reaction of adsorbed cyclo[C(CH₂)CCCCHCH] with adsorbed O to adsorbed cyclo[C(CH)CCCCHCH] and OH on Ru(10-15) | rev-vdW-DF2 | length of the breaking C-H bond in the transition state 1.47 Å | H···O distance in the TS geometry (bond making) 1.19 Å | absolute value of the transition-state imaginary frequency, frozen slab 1451 1/cm | net QTAIM charge on the adsorbate in the transition state -1.70 e | ZPE(TS) − ZPE(reactant state) -0.13 eV